Relaxed structures from a DFT study of an O vacancy near the interface of amorphous SiO2 on β-Ga2O3(-201)

They can include metastable forms and reference structures, such as a clean host or a free molecule. Learned potentials proposed many of the starting structures, and made any amorphous part.

A periodic cell (Ga60O155Si33, charge +2), relaxed in r2SCAN:
248
Lattice="10.5862 0 0 0.3246 10.5813 0 0 0 27.0751" pbc="T T T"
Ga 7.946 0.528 0.416
Ga 4.073 6.773 0.366
Ga 10.236 2.834 0.715
Ga 1.764 4.676 0.722
O 9.729 1.053 0.891
O 3.513 5.085 0.869
O 5.793 7.12 0.948
O 8.004 9.323 0.892
O 1.433 2.882 1.061
O 9.047 6.581 1.073
O 10.721 8.985 1.303
O 6.861 1.579 1.403
Ga 6.332 8.792 1.39
O 4.026 2.3 1.521
O 6.273 4.41 1.467
O 2.989 7.928 1.46
O 5.012 10.023 1.512
O 9.027 3.839 1.554
O 0.845 5.905 1.732
Ga 4.551 4.019 2.245
Ga 8.997 8.333 2.249
Ga 7.405 3.166 2.312
Ga 10.507 0.02 2.442
Ga 5.245 1.13 2.351
Ga 6.555 6.033 2.363
Ga 2.43 2.131 2.537
Ga 1.449 7.458 2.546
Ga 9.683 5.408 2.561
Ga 3.568 9.408 2.6
O 7.197 7.913 2.99
O 0.733 1.469 3.271
O 1.686 9.287 3.338
O 9.377 9.937 3.344
O 3.371 0.645 3.439
O 2.949 3.66 3.45
O 5.073 5.568 3.42
O 10.076 7.244 3.432
O 5.739 2.789 3.464
O 7.951 5.266 3.455
O 8.515 2.169 3.605
O 6.61 10.568 3.613
O 10.713 4.277 3.707
O 4.601 8.379 3.745
O 2.337 6.46 3.849
Ga 7.913 0.556 4.222
Ga 10.166 2.624 4.255
Ga 1.794 4.772 4.314
Ga 6.252 8.919 4.346
Ga 4.068 6.726 4.37
Ga 3.375 0.882 5.345
Ga 5.551 3.05 5.289
Ga 7.739 5.198 5.321
Ga 9.901 7.294 5.324
Ga 1.511 9.381 5.292
O 5.068 1.352 5.848
O 7.264 3.502 5.833
O 3.213 9.766 5.829
O 9.449 5.599 5.871
O 1.008 7.718 5.859
O 0.007 0.021 5.994
O 6.533 6.4 6.006
O 8.668 8.485 5.979
O 7.834 0.686 6.07
O 2.21 2.111 6.058
O 10.049 2.772 6.092
O 4.394 4.232 6.082
O 1.636 4.871 6.145
O 5.992 9.13 6.13
O 3.819 6.977 6.168
Ga 0.66 1.532 7.119
Ga 8.253 2.435 7.109
Ga 2.052 6.627 7.141
Ga 9.345 10.014 7.065
Ga 6.055 0.331 7.163
Ga 2.86 3.627 7.157
Ga 10.469 4.517 7.151
Ga 5.02 5.751 7.164
Ga 7.166 7.89 7.155
Ga 4.208 8.758 7.168
O 9.464 1.188 8.097
O 0.499 6.052 8.145
O 5.427 7.508 8.127
O 2.647 8.174 8.124
O 7.596 9.649 8.099
O 4.815 10.327 8.121
O 6.731 1.853 8.172
O 1.074 3.271 8.172
O 8.913 3.921 8.173
O 3.248 5.367 8.154
O 10.392 8.913 8.225
O 1.687 0.445 8.303
O 6.09 4.671 8.315
O 8.236 6.768 8.279
O 3.901 2.562 8.37
Ga 7.751 5.119 8.947
Ga 9.911 7.257 8.857
Ga 1.479 9.366 8.883
Ga 3.347 0.908 9.008
Ga 5.563 3.034 9.005
Ga 9.334 1.319 9.96
Ga 3.114 5.498 10.021
Ga 5.255 7.642 10.005
Ga 7.419 9.794 9.983
Ga 0.943 3.398 10.069
O 6.99 8.058 10.399
O 9.152 10.214 10.395
O 4.821 5.927 10.478
O 0.412 1.734 10.579
O 2.631 3.838 10.623
O 9.802 7.292 10.697
O 4.162 8.907 10.678
O 1.298 9.408 10.704
O 5.958 0.353 10.813
O 3.133 1.12 10.809
O 5.605 3.217 10.847
O 7.649 5.181 10.804
O 2.001 6.753 10.757
O 10.338 4.554 10.928
O 8.307 2.265 11.282
Ga 7.967 7.026 11.631
Ga 10.208 9.159 11.626
Ga 0.473 6.161 11.705
Ga 5.733 4.9 11.841
Ga 2.673 8.352 11.75
Ga 1.476 0.682 11.932
Ga 6.416 1.811 11.985
Ga 3.535 2.785 12.049
Ga 8.76 4.117 12.008
Ga 4.648 10.434 11.972
O 8.628 8.647 12.466
O 6.363 6.468 12.637
O 10.368 0.151 12.66
O 2.926 9.98 12.705
O 4.755 1.568 12.802
O 0.698 7.856 12.824
O 1.916 2.288 12.946
O 4.186 4.405 12.864
Ga 9.118 1.392 12.977
O 1.415 5.133 13.005
O 8.985 5.952 12.953
O 3.654 7.262 12.977
O 6.99 3.706 13.169
O 5.695 9.361 13.179
O 7.463 0.737 13.361
O 9.684 3.091 13.369
Ga 3.079 5.684 13.607
Ga 7.469 9.503 13.565
Ga 5.373 7.628 13.716
Ga 0.841 3.529 13.76
Si 8.434 6.585 14.434
O 7.384 7.842 14.542
Si 0.576 7.884 14.46
Si 7.016 3.89 14.827
O 1.683 6.843 15.025
O 0.907 9.371 14.953
O 9.793 7.245 15.053
O 7.839 5.259 15.177
O 4.797 7.255 15.396
O 7.673 2.566 15.512
O 5.533 4.026 15.491
O 0.758 4.192 15.468
O 9.277 0.404 15.566
O 3.155 5.166 15.676
Si 1.518 5.505 15.96
Si 0.513 10.469 16.059
O 1.176 1.176 16.2
O 3.314 2.767 16.339
Si 8.141 1.285 16.366
Si 4.212 4.103 16.39
Si 4.832 8.052 16.753
O 6.896 0.385 16.895
O 3.865 9.38 16.854
O 6.359 8.52 17.114
Si 2.152 2.037 17.19
O 0.953 6.01 17.362
O 0.531 9.648 17.445
O 9 1.749 17.651
O 4.499 4.563 17.93
O 4.267 7.147 17.996
Si 6.75 9.82 17.974
O 2.996 1.098 18.179
O 1.337 3.056 18.168
O 8.265 4.209 18.17
Si 3.801 10.159 18.282
O 9.178 6.517 18.747
Si 8.59 2.769 18.809
Si 4.909 5.905 18.781
O 6.513 6.104 18.769
Si 0.211 6.341 18.76
O 5.364 10.178 18.806
Si 0.998 9.285 18.946
O 7.994 9.516 18.987
Si 7.962 5.507 19.093
O 2.586 9.532 19.195
O 0.788 7.73 19.306
O 7.199 2.267 19.48
Si 0.734 3.497 19.607
O 0.598 5.104 19.724
O 9.851 2.834 19.822
O 10.527 10.157 19.854
Si 8.971 9.814 20.245
O 4.368 5.922 20.318
O 7.942 5.026 20.647
O 1.681 3.05 20.83
Si 6.937 1.649 20.948
O 5.357 1.237 21.036
O 7.938 0.404 21.104
O 9.141 8.57 21.285
O 3.356 10.336 21.774
Si 4.438 5.616 21.912
O 7.369 2.767 22.033
Si 7.344 4.389 22.01
Si 4.184 0.933 22.081
O 5.776 4.755 22.184
Si 2.319 3.408 22.259
O 3.077 4.82 22.307
O 3.417 2.256 22.545
O 0.928 8.846 22.619
Si 9.824 8.671 22.746
Si 2.055 10.014 22.714
O 0.913 0.79 22.919
O 4.521 6.882 22.949
O 8.274 4.939 23.209
O 4.978 0.422 23.41
O 1.18 3.305 23.451
O 9.237 10.002 23.475
O 9.33 7.366 23.556
Si 0.672 1.905 24.065
Si 8.298 6.246 24.159
O 2.939 9.837 24.21
O 6.747 6.647 24.352
Si 5.21 7.117 24.423
Si 4.711 10.088 24.542
O 9.753 1.703 24.604
O 5.445 8.725 24.655
Si 8.998 0.249 24.852
O 1.599 1.468 25.367
O 8.841 5.911 25.625
O 4.242 6.669 25.62
Si 2.332 0.101 25.716
O 7.677 0.555 25.69
O 10.246 9.83 25.773
O 3.934 0.226 25.926
O 0.377 7.353 26.392
O 0.183 4.67 26.723
O 1.974 9.646 26.71
Si 9.916 6.119 26.791
Si 0.495 8.916 26.777

A periodic cell (Ga60O155Si33, charge +2), relaxed in HSE06:
248
Lattice="10.5862 0 0 0.3246 10.5813 0 0 0 27.0751" pbc="T T T"
Ga 7.941 0.545 0.407
Ga 4.075 6.785 0.37
Ga 10.23 2.858 0.728
Ga 1.758 4.694 0.728
O 9.715 1.081 0.893
O 3.505 5.102 0.867
O 7.997 9.346 0.9
O 5.787 7.136 0.965
O 1.425 2.905 1.07
O 9.046 6.601 1.077
O 10.718 9.011 1.304
O 6.855 1.591 1.397
Ga 6.331 8.806 1.396
O 4.02 2.315 1.533
O 6.266 4.425 1.481
O 2.989 7.943 1.464
O 5.012 10.034 1.531
O 9.021 3.858 1.567
O 0.836 5.927 1.731
Ga 4.545 4.033 2.247
Ga 5.242 1.146 2.348
Ga 7.396 3.174 2.304
Ga 8.991 8.353 2.255
Ga 10.489 0.043 2.436
Ga 6.545 6.047 2.374
Ga 2.424 2.148 2.543
Ga 1.45 7.473 2.548
Ga 9.674 5.43 2.565
Ga 3.562 9.421 2.608
O 7.189 7.941 2.993
O 0.719 1.488 3.261
O 1.683 9.296 3.342
O 9.368 9.959 3.341
O 3.353 0.659 3.443
O 2.937 3.68 3.446
O 5.06 5.585 3.42
O 10.069 7.264 3.434
O 5.734 2.802 3.465
O 7.945 5.303 3.463
O 6.28 0.011 3.619
O 8.508 2.184 3.605
O 10.707 4.295 3.707
O 2.331 6.47 3.849
O 4.593 8.393 3.751
Ga 7.908 0.574 4.224
Ga 10.157 2.643 4.251
Ga 1.786 4.787 4.315
Ga 6.239 8.946 4.343
Ga 4.058 6.741 4.37
Ga 3.376 0.887 5.348
Ga 5.556 3.052 5.292
Ga 7.742 5.205 5.326
Ga 9.904 7.3 5.327
Ga 1.514 9.385 5.294
O 5.069 1.356 5.847
O 7.267 3.508 5.828
O 3.215 9.772 5.829
O 9.452 5.606 5.869
O 1.011 7.723 5.856
O 0.015 0.019 6.006
O 6.54 6.398 6.023
O 8.679 8.486 5.994
O 7.841 0.69 6.069
O 2.218 2.11 6.073
O 10.054 2.775 6.088
O 4.402 4.229 6.095
O 1.64 4.874 6.146
O 5.999 9.133 6.128
O 3.822 6.977 6.169
Ga 0.661 1.537 7.118
Ga 8.255 2.441 7.109
Ga 2.054 6.633 7.143
Ga 9.348 10.018 7.066
Ga 6.055 0.336 7.165
Ga 2.863 3.633 7.159
Ga 10.471 4.523 7.151
Ga 5.024 5.754 7.163
Ga 7.169 7.895 7.155
Ga 4.208 8.764 7.17
O 9.462 1.198 8.1
O 0.496 6.063 8.135
O 5.425 7.517 8.127
O 2.643 8.184 8.114
O 7.593 9.657 8.1
O 4.809 10.339 8.113
O 6.726 1.864 8.158
O 1.071 3.28 8.174
O 8.909 3.934 8.159
O 3.247 5.374 8.155
O 10.393 8.919 8.232
O 1.684 0.451 8.31
O 6.091 4.679 8.322
O 8.238 6.776 8.284
O 3.902 2.571 8.379
Ga 7.753 5.127 8.945
Ga 9.912 7.263 8.858
Ga 1.478 9.371 8.882
Ga 3.343 0.917 9.004
Ga 5.566 3.041 9.002
Ga 9.345 1.31 9.961
Ga 3.122 5.493 10.022
Ga 5.264 7.637 10.005
Ga 7.429 9.786 9.984
Ga 0.947 3.397 10.07
O 6.996 8.053 10.396
O 9.158 10.21 10.393
O 4.825 5.925 10.479
O 0.418 1.735 10.577
O 2.633 3.837 10.623
O 9.812 7.286 10.696
O 4.174 8.895 10.687
O 1.303 9.392 10.703
O 5.97 0.342 10.816
O 3.135 1.116 10.806
O 5.629 3.217 10.841
O 7.662 5.181 10.801
O 2.016 6.744 10.772
O 10.349 4.552 10.937
O 8.317 2.261 11.28
Ga 7.97 7.022 11.632
Ga 10.215 9.155 11.627
Ga 0.481 6.161 11.705
Ga 5.738 4.897 11.84
Ga 2.684 8.348 11.751
Ga 1.481 0.683 11.934
Ga 6.42 1.804 11.975
Ga 8.765 4.118 12.006
Ga 4.652 10.43 11.969
Ga 3.533 2.779 12.052
O 8.628 8.646 12.454
O 10.369 0.155 12.646
O 6.362 6.467 12.633
O 2.93 9.979 12.694
O 4.759 1.566 12.785
O 0.692 7.854 12.831
O 1.916 2.29 12.943
O 4.187 4.402 12.85
Ga 9.118 1.394 12.963
O 1.417 5.134 13.012
O 8.98 5.951 12.953
O 3.655 7.259 12.992
O 6.996 3.706 13.17
O 5.697 9.357 13.177
O 7.472 0.731 13.352
O 9.69 3.088 13.36
Ga 3.083 5.676 13.599
Ga 7.469 9.501 13.55
Ga 5.376 7.627 13.719
Ga 0.841 3.529 13.758
Si 8.431 6.583 14.428
O 7.391 7.844 14.53
Si 0.569 7.882 14.464
Si 7.017 3.89 14.825
O 1.675 6.846 15.032
O 9.788 7.24 15.05
O 0.89 9.371 14.957
O 7.837 5.26 15.172
O 4.818 7.27 15.407
O 7.67 2.567 15.513
O 5.535 4.027 15.487
O 0.773 4.189 15.465
O 9.288 0.42 15.588
O 3.159 5.172 15.667
Si 1.522 5.505 15.956
Si 0.519 10.473 16.066
O 1.194 1.17 16.21
Si 8.148 1.299 16.378
O 3.322 2.784 16.356
Si 4.219 4.117 16.391
Si 4.857 8.064 16.762
O 6.91 0.397 16.914
O 3.886 9.385 16.858
O 6.381 8.535 17.118
Si 2.166 2.036 17.198
O 0.956 5.998 17.358
O 0.544 9.65 17.447
O 8.999 1.776 17.657
O 4.52 4.588 17.922
O 4.297 7.165 18.008
Si 6.761 9.83 17.986
O 3.019 1.099 18.175
O 1.348 3.043 18.179
O 8.26 4.222 18.188
Si 3.816 10.16 18.283
Si 8.592 2.786 18.821
Si 4.927 5.918 18.789
O 6.529 6.118 18.799
Si 0.228 6.338 18.759
O 9.196 6.515 18.765
O 5.374 10.179 18.811
Si 1.012 9.283 18.942
O 7.996 9.527 19.006
Si 7.975 5.516 19.116
O 2.596 9.541 19.192
O 0.812 7.727 19.292
O 7.212 2.276 19.502
Si 0.744 3.5 19.608
O 0.621 5.106 19.719
O 9.859 2.85 19.823
O 10.539 10.146 19.85
O 4.379 5.922 20.321
Si 8.987 9.818 20.253
O 7.959 5.03 20.666
O 1.678 3.057 20.836
Si 6.961 1.651 20.965
O 7.976 0.418 21.112
O 5.391 1.21 21.054
O 9.156 8.579 21.294
O 3.381 10.328 21.787
Si 4.45 5.614 21.912
O 7.377 2.771 22.049
Si 7.354 4.391 22.022
Si 4.203 0.931 22.085
O 5.788 4.758 22.183
Si 2.333 3.41 22.254
O 3.089 4.821 22.304
O 3.437 2.263 22.511
O 0.943 8.848 22.627
Si 2.074 10.009 22.716
Si 9.838 8.671 22.753
O 0.94 0.787 22.915
O 4.531 6.873 22.952
O 8.279 4.943 23.223
O 4.975 0.455 23.435
O 1.209 3.298 23.457
O 9.254 9.998 23.485
O 9.339 7.366 23.554
Si 0.697 1.899 24.061
Si 8.307 6.252 24.165
O 2.952 9.833 24.21
O 6.757 6.651 24.357
Si 5.222 7.121 24.419
Si 4.716 10.087 24.54
O 9.777 1.701 24.593
O 5.462 8.732 24.615
Si 9.009 0.259 24.85
O 1.617 1.458 25.363
O 8.847 5.929 25.632
O 4.261 6.698 25.626
Si 2.339 0.087 25.711
O 7.69 0.581 25.681
O 10.239 9.844 25.788
O 3.938 0.199 25.934
O 0.372 7.367 26.401
O 0.175 4.685 26.735
O 1.969 9.641 26.699
Si 9.915 6.134 26.803
Si 0.489 8.927 26.782

A periodic cell (Ga60O155Si33, charge +1, net moment 1 μB), relaxed in HSE06:
248
Lattice="10.5862 0 0 0.3246 10.5813 0 0 0 27.0751" pbc="T T T"
Ga 4.082 6.786 0.326
Ga 7.951 0.566 0.36
Ga 10.228 2.893 0.658
Ga 1.754 4.727 0.719
O 9.726 1.111 0.878
O 3.499 5.122 0.892
O 5.787 7.143 0.95
O 8.008 9.372 0.886
O 1.402 2.966 1.112
O 9.037 6.607 1.063
Ga 6.342 8.815 1.334
O 10.744 8.992 1.298
O 6.876 1.599 1.393
O 3.008 7.955 1.441
O 4.038 2.329 1.507
O 6.268 4.441 1.479
O 5.039 10.051 1.526
O 9.027 3.867 1.559
O 0.832 5.945 1.728
Ga 4.543 4.049 2.239
Ga 9.003 8.374 2.23
Ga 5.261 1.162 2.334
Ga 7.407 3.186 2.284
Ga 10.509 0.065 2.381
Ga 6.547 6.067 2.363
Ga 2.429 2.134 2.5
Ga 9.676 5.442 2.547
Ga 1.454 7.503 2.505
Ga 3.563 9.449 2.567
O 7.189 7.962 2.971
O 0.733 1.482 3.272
O 1.701 9.304 3.333
O 9.393 9.981 3.318
O 3.379 0.676 3.435
O 2.947 3.665 3.442
O 5.067 5.603 3.423
O 10.059 7.277 3.424
O 5.738 2.816 3.454
O 7.948 5.32 3.454
O 6.29 0.04 3.625
O 8.509 2.21 3.609
O 10.703 4.318 3.712
O 4.58 8.425 3.741
O 2.324 6.487 3.827
Ga 7.931 0.585 4.202
Ga 10.173 2.652 4.226
Ga 1.797 4.794 4.283
Ga 4.048 6.77 4.34
Ga 6.235 8.968 4.308
Ga 3.384 0.899 5.325
Ga 5.563 3.059 5.275
Ga 7.751 5.21 5.309
Ga 9.912 7.307 5.304
Ga 1.523 9.394 5.265
O 5.072 1.37 5.848
O 7.269 3.519 5.828
O 3.215 9.791 5.83
O 9.453 5.62 5.87
O 1.014 7.737 5.85
O 0.026 0.02 6.006
O 6.553 6.399 6.024
O 8.693 8.49 5.993
O 7.853 0.696 6.058
O 2.229 2.115 6.073
O 10.064 2.78 6.074
O 4.413 4.233 6.091
O 1.65 4.883 6.126
O 6.007 9.138 6.107
O 3.829 6.987 6.15
Ga 6.064 0.341 7.144
Ga 0.669 1.541 7.102
Ga 8.265 2.445 7.09
Ga 2.87 3.641 7.141
Ga 10.48 4.528 7.129
Ga 5.032 5.762 7.142
Ga 2.06 6.641 7.12
Ga 7.178 7.901 7.135
Ga 4.215 8.773 7.149
Ga 9.359 10.022 7.051
O 9.469 1.205 8.091
O 3.252 5.383 8.142
O 0.505 6.067 8.125
O 5.43 7.526 8.113
O 2.652 8.188 8.106
O 7.597 9.664 8.089
O 4.82 10.343 8.105
O 6.736 1.868 8.151
O 1.076 3.289 8.163
O 8.918 3.938 8.151
O 10.396 8.927 8.234
O 1.686 0.46 8.31
O 6.092 4.69 8.319
O 8.24 6.787 8.286
O 3.905 2.582 8.376
Ga 9.919 7.266 8.846
Ga 7.759 5.132 8.93
Ga 1.486 9.375 8.871
Ga 3.351 0.924 8.989
Ga 5.573 3.047 8.987
Ga 9.346 1.317 9.949
Ga 3.123 5.5 10.005
Ga 5.265 7.644 9.987
Ga 7.428 9.795 9.968
Ga 0.947 3.405 10.053
O 6.993 8.064 10.393
O 9.155 10.22 10.39
O 4.822 5.936 10.471
O 0.417 1.745 10.571
O 2.631 3.847 10.615
O 9.815 7.289 10.689
O 4.177 8.898 10.682
O 1.305 9.396 10.695
O 5.972 0.349 10.811
O 3.137 1.122 10.794
O 5.629 3.224 10.831
O 7.664 5.186 10.79
O 2.019 6.749 10.766
O 10.353 4.558 10.932
O 8.317 2.268 11.272
Ga 7.97 7.026 11.621
Ga 10.216 9.158 11.617
Ga 0.487 6.166 11.7
Ga 2.687 8.351 11.746
Ga 5.735 4.903 11.828
Ga 1.482 0.688 11.92
Ga 6.42 1.815 11.97
Ga 3.531 2.786 12.039
Ga 8.766 4.123 11.996
Ga 4.654 10.435 11.958
O 8.631 8.647 12.449
O 10.369 0.16 12.634
O 6.361 6.47 12.623
O 2.931 9.986 12.684
O 4.757 1.572 12.775
O 4.186 4.407 12.841
O 0.691 7.854 12.829
O 1.915 2.295 12.934
O 8.972 5.949 12.946
Ga 9.118 1.399 12.954
O 1.419 5.141 13.011
O 3.652 7.263 12.994
O 6.985 3.699 13.169
O 5.696 9.36 13.17
O 7.472 0.734 13.341
O 9.689 3.092 13.35
Ga 7.469 9.504 13.54
Ga 3.086 5.677 13.605
Ga 5.377 7.63 13.717
Ga 0.84 3.534 13.752
Si 8.42 6.579 14.421
O 7.386 7.845 14.519
Si 0.56 7.885 14.463
Si 7 3.882 14.826
O 0.869 9.38 14.947
O 1.664 6.852 15.041
O 9.778 7.234 15.042
O 7.815 5.259 15.162
O 4.823 7.26 15.403
O 7.664 2.564 15.512
O 5.516 4.008 15.491
O 0.762 4.193 15.456
O 9.276 0.423 15.602
O 3.152 5.17 15.655
Si 1.513 5.504 15.957
Si 0.503 10.463 16.081
O 1.177 1.159 16.247
Si 8.129 1.296 16.39
O 3.281 2.797 16.383
Si 4.202 4.115 16.402
Si 4.862 8.057 16.76
O 3.899 9.384 16.841
O 6.885 0.39 16.898
O 6.387 8.524 17.115
Si 2.148 2.026 17.241
O 0.956 5.974 17.368
O 0.525 9.605 17.436
O 8.956 1.763 17.685
O 4.505 4.596 17.925
O 4.291 7.164 18.003
Si 6.755 9.823 17.986
O 3.033 1.085 18.181
O 1.33 3.005 18.242
O 8.219 4.202 18.19
Si 3.814 10.142 18.281
O 9.183 6.489 18.746
Si 4.913 5.923 18.805
O 6.516 6.119 18.799
Si 0.214 6.312 18.767
O 5.369 10.158 18.81
Si 8.543 2.773 18.852
Si 1.001 9.255 18.94
O 7.993 9.541 18.999
Si 7.956 5.503 19.117
O 2.587 9.503 19.151
O 0.796 7.701 19.294
O 7.159 2.277 19.531
Si 0.71 3.475 19.669
O 0.597 5.085 19.732
O 9.814 2.841 19.845
O 10.535 10.131 19.828
O 4.364 5.927 20.33
Si 8.985 9.825 20.251
O 7.947 5.019 20.661
O 1.605 3.052 20.925
Si 6.949 1.634 21.005
O 8.03 0.454 21.098
O 5.425 1.105 21.136
O 9.107 8.59 21.293
O 3.307 10.373 21.701
Si 4.438 5.619 21.933
Si 7.344 4.391 22.029
Si 4.174 0.865 22.125
O 7.369 2.773 22.07
O 5.781 4.761 22.175
Si 2.359 3.382 22.309
O 3.077 4.822 22.314
O 3.521 2.288 22.454
O 0.902 8.848 22.524
Si 9.84 8.7 22.735
Si 2.142 9.89 22.778
O 4.542 6.882 22.957
O 1.096 0.686 23.185
O 8.286 4.961 23.206
O 4.812 0.333 23.506
O 9.331 7.397 23.548
O 9.292 10.041 23.48
O 1.318 3.229 23.572
O 3.024 9.374 24.037
Si 8.302 6.278 24.142
Si 0.852 1.841 24.26
O 6.758 6.666 24.326
Si 5.219 7.131 24.439
Si 4.465 9.932 24.572
O 9.893 1.678 24.719
O 5.437 8.701 24.805
Si 9.039 0.273 24.863
O 7.706 0.67 25.649
O 1.701 1.58 25.636
O 8.835 5.933 25.613
O 4.276 6.559 25.61
O 10.104 9.778 25.852
O 3.878 0.145 25.964
O 0.384 7.339 26.397
Si 2.409 0.444 26.547
O 1.942 9.605 26.587
O 0.159 4.684 26.73
Si 0.497 8.912 26.747
Si 9.899 6.14 26.779
